Computed values

tetragonal Si5C3Ge2 (space group I-4m2, #119), -0.8% biaxial strain parallel to (001) | PBEsol (remark: doubtful) | E_strain: 1.012 meV/atom
w-aluminium nitride, +1.6% biaxial strain parallel to (10-10) | MEAM (force field) | E_strain: 4.872 meV/atom | average of the two in-plane principal stresses (tension taken as positive): 4.543 GPa
monoclinic Ti2TaVC4 (space group C2/m, #12), -1.5% biaxial strain parallel to (001) | SevenNet-l3i5 (machine-learned potential) | E_strain: 8.190 meV/atom | average of the two in-plane principal stresses (tension taken as positive): -8.673 GPa
trigonal ordered In0.5Ga0.5Se (space group P-3m1, #164), +1.2% biaxial strain parallel to (0001) | PBE+D3(BJ) | E_strain: 1.975 meV/atom | average of the two in-plane principal stresses (tension taken as positive): 1.021 GPa
monoclinic NaYC2O6 (space group C2, #5), ε_[100] = +0.8%, uniaxial | MACE-MPA-0 (machine-learned potential) | E_strain: 0.177 meV/atom | longitudinal stress in uniaxial tension (+) or compression (−): 0.579 GPa
tetragonal K2Na2OI2 (space group I4/mmm, #139), under +5.4% shear between [100] and [001] | r2SCAN+rVV10 | E_strain: 1.722 meV/atom | τ_shear: 0.344 GPa
tetragonal BaCaTi2O6 (space group P4/mmm, #123), ε_[110] = -1%, uniaxial | r²SCAN | E_strain: 1.251 meV/atom | longitudinal stress in uniaxial tension (+) or compression (−): -3.035 GPa
orthorhombic V3B4 (space group Immm, #71), (010)-plane biaxial strain: +2%, cell clamped out of plane | PET-MAD-S 1.6 (machine-learned potential) | E_strain: 13.63 meV/atom | average of the two in-plane principal stresses (tension taken as positive): 12.47 GPa
orthorhombic BaSrZr2O6 (space group Amm2, #38), +2.4% biaxial strain parallel to (001) | rigid-ion Morse (force field) (remark: doubtful) | E_strain: 16.59 meV/atom | average of the two in-plane principal stresses (tension taken as positive): 7.294 GPa
trigonal Li2F (space group P-3m1, #164), ε_[11-20] = +1.6%, uniaxial | PBE | E_strain: 0.619 meV/atom | longitudinal stress in uniaxial tension (+) or compression (−): 0.988 GPa
rock-salt titanium(IV) carbide, ε_[001] = +1%, uniaxial | MEAM (force field) | E_strain: 1.603 meV/atom | longitudinal stress in uniaxial tension (+) or compression (−): 4.706 GPa
orthorhombic tridymite (SiO2) (space group C2221), -0.75% biaxial strain in the (001) plane | non-SCC DFTB (tight binding) | E_strain: 0.356 meV/atom | average of the two in-plane principal stresses (tension taken as positive): -0.547 GPa
Hg4TeSe3 (space group P-43m), +3% biaxial strain in the (001) plane | Stillinger-Weber (force field) | E_strain: 9.061 meV/atom | average of the two in-plane principal stresses (tension taken as positive): 1.607 GPa
orthorhombic W2MoSi6 (space group C222, #21), ε_[100] = -0.75%, uniaxial | PET-OMAD-S (machine-learned potential) | E_strain: 0.834 meV/atom | longitudinal stress in uniaxial tension (+) or compression (−): -2.697 GPa
In3Al2P5 (space group R3m), +1.2% biaxial strain in the (0001) plane | GFN1-xTB (tight binding) | E_strain: 2.651 meV/atom | average of the two in-plane principal stresses (tension taken as positive): 1.459 GPa
orthorhombic Pb3HfNb2O9 (space group Cmmm, #65), -2% biaxial strain parallel to (001) | MACE-MPA-0 (machine-learned potential) | E_strain: 11.31 meV/atom | average of the two in-plane principal stresses (tension taken as positive): -6.711 GPa
trigonal CsW3Cl9 (space group P-3, #147), -0.8% biaxial strain parallel to (0001) | PBEsol | E_strain: 0.317 meV/atom | average of the two in-plane principal stresses (tension taken as positive): -0.160 GPa
GaAl2B3N6 (space group Cm), +0.75% uniaxial strain along [010] | PBE+D3(BJ) | E_strain: 0.840 meV/atom | longitudinal stress in uniaxial tension (+) or compression (−): 4.311 GPa
tetragonal FeGa2Te4 (space group P-42m, #111), (001)-plane biaxial strain: +2%, cell clamped out of plane | MACE-MPA-0 (machine-learned potential) | E_strain: 5.690 meV/atom | average of the two in-plane principal stresses (tension taken as positive): 1.390 GPa
Fe2AsCl, 2D sheet, uniaxially strained by +0.8% along a shortest lattice vector | PET-OMat-S (machine-learned potential) | E_strain: 0.002 meV/atom | uniaxial membrane stress (negative in compression): 0.001 N/m
trigonal ordered CuS0.5Se0.5 (space group P3m1, #156), ε_[0001] = +1.5%, uniaxial | MACE-MPA-0 (machine-learned potential) | E_strain: 1.393 meV/atom | longitudinal stress in uniaxial tension (+) or compression (−): 1.581 GPa
tetragonal Si2CGe (space group I-42d, #122), +2% biaxial strain parallel to (001) | PET-MAD-S 1.6+D3(BJ) (machine-learned potential) | E_strain: 8.152 meV/atom | average of the two in-plane principal stresses (tension taken as positive): 4.375 GPa
Sn2Si3C5 (space group R3m), +3% biaxial strain in the (10-10) plane | MACE-MPA-0 (machine-learned potential) | E_strain: 24.28 meV/atom | average of the two in-plane principal stresses (tension taken as positive): 9.698 GPa
rhombohedral Cs2Pb2Br3Cl3 (space group R-3m, #166), +2% biaxial strain parallel to (0001) | rev-vdW-DF2 | E_strain: 2.222 meV/atom | average of the two in-plane principal stresses (tension taken as positive): 0.447 GPa